compound	symmetry	method	result
MgHfIrPt	I-4m2	DFT (r2SCAN)	bulk modulus B0 189 GPa
Ca3Pd4Bi2As2	P-3m1	DFT (r2SCAN)	electronic density of states at the Fermi level N(EF) 0.26 per eV per atom
Cs2MnPdBr6	Fm-3m	r²SCAN+U+rVV10	magnetic polarization J 0.12 T
SrCuAs2	P4/nmm	DFT (r2SCAN)	width of the hyperbolic frequency range 1.39 eV; interband ε2 averaged over 800–2500 nm 15
LaY2Mg3Rh2Pt	Amm2	DFT (r2SCAN)	plasma energy 2.83 eV; Fermi velocity vF (rms) 3.36 ×10⁵ m/s; bulk resistivity × electron mean free path 23.0 ×10⁻¹⁶ Ω m²; lowest free-carrier plasma energy 2.46 eV; highest plasma frequency ωp in any direction 3.43 eV; ρλ product along the best axis 15.5 ×10⁻¹⁶ Ω m²
HfTiSn	P-62m	DFT (r2SCAN)	CIE L* 72; redness (a*) 11; CIELAB b* -1; CIELAB chroma 11
SrLa7Mn8O24	Pm-3m	r²SCAN+U	Mn–O nearest-neighbor distance 1.95 angstrom; La–O nearest-neighbor distance 2.70 angstrom; Sr–O nearest-neighbor distance 2.81 angstrom
C10H20CuN2O6	P21/c	hybrid DFT (HSE06)	largest magnitude of the magnetisation integrated over one Cu-centred atomic sphere 0.74 Bohr magnetons
Ta2CrRu	P4/mmm	DFT (r2SCAN)	C11 397 GPa; C12 217 GPa; C13 152 GPa; C33 480 GPa; C44 94.6 GPa; C66 168 GPa
Ag4SnF10	I4/m	hybrid DFT (HSE06)	calculated band gap 0.31 eV
Zn2GeSiN4	P21	hybrid DFT (HSE06)	calculated band gap 4.16 eV
BaMg2(BO3)2	P-1	DFT (r2SCAN)	5p orbital population per Ba atom (occupied states) 5.9; barycentre of the filled part of the Ba 5p band referenced to the valence band edge Ev -10.47 eV; 2p orbital population per B atom (occupied states) 1.1; barycentre of the filled part of the B 2p band referenced to the valence band edge Ev -4.03 eV; 2p orbital population per O atom (occupied states) 5.2; barycentre of the filled part of the O 2p band referenced to the valence band edge Ev -2.42 eV
La2Pt4ZnSn3	P-4m2	DFT (r2SCAN)	enthalpy of formation -0.95 eV/atom
VFeNiIr	Pmmm	DFT (r2SCAN)	DOS at EF with SOC 0.48 per eV per atom; E_coh with spin-orbit coupling 5.38 eV/atom
YScRh2	P4/mmm	DFT (r2SCAN)	electronic density of states at the Fermi level N(EF) 0.34 per eV per atom
TiNi2In5	I4/mmm	DFT (r2SCAN)	electric field gradient Vzz at Ti -0.69 ×10²¹ V/m²; electric field gradient asymmetry η at the titanium nucleus 0.00; magnitude of CQ(Ti) 4.11 MHz; highest Ti NQR frequency 0.880 MHz; electric field gradient Vzz at Ni 0.31 ×10²¹ V/m²; electric field gradient asymmetry η at the nickel nucleus 0.00